| crystal | symmetry | system | functional | remark | result | lab value |
|---|---|---|---|---|---|---|
| MnLiF$_3$ | R$\bar{3}$, No. 148 | nickel atom occupying a lithium lattice site (Ni$_\text{Li}$), 1 out of 8 | DFT-r2SCAN | - | calculated widest gap near the Fermi level 1.598 eV; calculated gap between filled and empty levels 0.000 eV | - |
| Ge$_3$Si$_3$N$_8$ | P$\bar{6}$, No. 174 | neutral silicon-on-germanium antisite (Si$_\text{Ge}$), 28-atom supercell, referenced to the pure elements | RPBE | doubtful: it includes the strain energy of another functional's geometry | defect formation energy -2.69 eV | - |
| Na$_2$HCl | - | (11-20) film, thickness ≈ 7 Å, indexed as {110} in the underlying cubic cell | SCAN | - | ionization potential 5.04 eV | - |
| GaInS$_2$ | P6$_3$mc, No. 186 | sheet, 2 monolayers | rVV10 | doubtful | hole mass (harmonic mean over directions) 3.066 m_e | - |
| Bi2SbAs3 | Cm | - | SevenNet-l3i5 (machine-learned potential) | - | volume 29.7 Å³ per atom | - |
| NbZrTiHfO$_8$ | P2, No. 3 | - | DFT-PBE | - | mean distance from Hf to its 6 nearest neighbours 2.086 Å; mean distance from Ti to its 6 nearest neighbours 2.031 Å | - |
| ilmenite-type ZnSnO3 | R-3 | - | DFT-PBEsol | - | lattice constant a 5.315 Å; lattice constant c 14.04 Å | a = 5.284, c = 14.091 Å (ilmenite, powder X-ray diffraction) |
| D023 Al$_3$Hf(100) slab | I4/mmm, No. 139 | 7.9 Å slab | DFT-PBE | - | density of states within about 0.2 eV of the Fermi level 0.495 states/eV per atom | - |
| HgRu$_2$Si | P4/mmm, No. 123 | - | DFT-PBEsol | - | density of states within about 0.4 eV of the Fermi level 0.871 states/eV per atom | - |
| Pb$_6$SSe$_5$ | P2/m, No. 10 | - | SevenNet-0 (machine-learned potential) | - | bulk modulus 43 GPa | - |
| TiMgO$_3$ | - | nitrogen atom occupying an oxygen lattice site (N$_\text{O}$) in a sheet, 1 out of 18 | DFT-PBEsol | - | lattice constant a 5.157 Å; height between the outermost atoms 3.093 Å; mean distance from the doped site to its 3 nearest neighbours 2.006 Å; change in area per atom 0.598 % | - |
| HfO2 | Pca21 | (100) surface, 5.2 Å film | DFT-PBEsol | - | electron affinity 3.37 eV | HfO2 (phase not stated): electron affinity 2.7 eV |